Simulation summary

| Compound | Case | Method | Remark | Result |
|---|---|---|---|---|
| amorphous InGaZnO4 with a low mass density of 4.75 g cm⁻³ | In atom (bonded to 5 O; 2.76 Å from the defect) at interstitial H (charge -1; as a hydroxyl; nearest metals In at 2.5 Å, Zn at 2.6 Å, In at 2.8 Å, Zn at 2.8 Å and Zn at 2.8 Å) | r²SCAN | such values missed their lab check, which had only other elements; a learned potential made the glass; metals trap two of the electrons, and in HSE06 such forms are almost never as stable as charge +1; includes a lasting rearrangement of the glass | ¹¹⁵In NMR quadrupolar coupling parameter C_Q -206 MHz; quadrupolar asymmetry parameter ηQ 0.59 |
| H2O on mono-Br-terminated Si(100)-(2×1), both dimer atoms carrying one Br each | coverage 0.85 per nm², intact | ωB97M-V//r2SCAN+rVV10 | not checked against measurements | adsorption energy E_ads (negative = exothermic) -0.36 eV |
| gaseous SiMe2Br2 | name: dibromodimethylsilane | binary-encounter-Bethe (BEB) theory on Hartree-Fock orbitals with an ωB97M-V threshold | not checked against measurements | maximum total EI cross section 16.2 Å²; electron energy E_max at peak ionization cross section 66 eV |
| elementary step Ni(CH2CHCH2)(CH2CHCH)* → Ni(CH2CHCH2)* + CH2CHCH* on Ni-terminated δ-phase Ni2Si(100) (b < a < c setting) | - | r2SCAN+rVV10//rev-vdW-DF2 | the same calculation in rev-vdW-DF2 missed its lab check; the saddle has no imaginary mode on a rigid slab | reaction barrier measured from the adsorbed reactant 0.43 eV |
| amorphous 1:4:1 indium-gallium-zinc oxide | Ga atom (neighbours O at 1.83, 1.88, 1.89 and 1.90 Å; nearest metal Zn at 2.94 Å; 2.71 Å from the defect) at interstitial H (charge 0; as H on metal; nearest metals Zn at 1.7 Å, Ga at 2.1 Å, Ga at 2.6 Å, Ga at 2.7 Å and Ga at 3.1 Å) | LAK on r2SCAN geometries | a learned potential made the glass; this form is never the stable one in HSE06 | s-orbital spin population in the atom's PAW sphere -0.002 electrons; l = 1 projected spin population in the atom's PAW augmentation sphere -0.002 electrons; local d spin magnetization in the PAW sphere 0.000 electrons |
| isolated In⁰–Lu⁰ atom pair | lowest electronic state found, relative to the separate atoms | scalar-relativistic ωB97M-V | not checked against measurements | interatomic potential at 2.6 Å -0.916 eV |
| amorphous Al2O3 with 7.2 OH per nm² | reaction OH* + AcOH → OAc* + H2O (AcOH = acetic acid), 1.11 nm² cell | optB88-vdW//r2SCAN+rVV10 | r2SCAN+rVV10 missed its lab check on barriers; one patch of a glass that a learned potential made; the slab has a lower form | TS energy relative to separated reactants -0.89 eV |
| clean C54-TiSi2(001) | surface Ti atom (bonded to 7 Si, and to O of the adsorbate; 0.1 Å below the adsorbate-free surface's top heavy atom) beside reacted O3 (split into 3 × O (on Si and Ti)), coverage 0.64 per nm² | r2SCAN ΔSCF on r2SCAN+rVV10 geometries | its lab check passed, but had no case like this; the thin slab distorts; the surface is metastable, as it has a lower form; its calibration, in a metal, may not carry over; other products may be lower | Ti 2p3/2 binding energy (referenced to the Fermi level, calibrated to one measured line) 453.73 eV |